DFT results

Formula	Symmetry	Case	Theory	Result
HfSiO4	I41/amd	La on Hf's site next to interstitial H, charge 0, C1 symmetry, local vibrational mode: the 2nd highest of 4, a bend or wag of H across its bond to O	r²SCAN	KE(defect H)/KE(mode) 0.90; fraction of the mode's kinetic energy on one O atom 0.99 Å from the defect H atom 0.05; kinetic energy distribution (KED) fraction for one silicon atom in the vicinity of the defect 0.02; vibration angle of the defect's H atom with respect to the c-axis 64 degrees
ZnO	-	copper–silicon complex (Cu_Zn–Si_Zn), charge +2, C1 symmetry, local vibrational mode: the 3rd highest of 4, mainly a stretch of O-Si	r²SCAN	KE(defect Si)/KE(mode) 0.44; proportion of the vibrational mode's kinetic energy carried by an O neighbour 1.67 Å away from the Si of the defect (greatest share of 3 such neighbours) 0.34; mode kinetic energy fraction on O at 1.67 Å from the defect Si atom (2nd highest value among 3 such neighbors) 0.11; kinetic energy distribution (KED) fraction for the 3rd most contributing of 3 O atoms located 1.67 Å from the defect Si 0.08; vibration angle of the defect's Si atom with respect to the c-axis 20 degrees
4H-SiC	P63mc	C on Si's site next to vanadium (V, which isn't a vacancy) on Si's site, 4H polytype, charge 0, C1 symmetry, local vibrational mode: the highest of 6, mostly of atoms other than the defect's C, in a phonon gap	r²SCAN	fractional contribution to the mode kinetic energy from one C neighbor 1.67 Å from the defect's C 0.34; fractional contribution to the mode kinetic energy from one C neighbor 1.68 Å from the defect's C 0.13; fractional contribution to the mode kinetic energy from one C neighbor 1.69 Å from the defect's C 0.09; KE(defect C)/KE(mode) 0.06; fractional contribution to the mode kinetic energy from one C neighbor 1.63 Å from the defect's C 0.04
zinc-blende GaAs	F-43m	As on Ga's site next to B on Ga's site, charge 0, Cs symmetry, local vibrational mode: the 2nd highest of 3	r²SCAN	KE(defect B)/KE(mode) 0.93; fraction of the mode's kinetic energy on one As atom 2.14 Å from the defect B atom 0.03; vibration angle of the defect's B atom from a ⟨100⟩ direction 13 degrees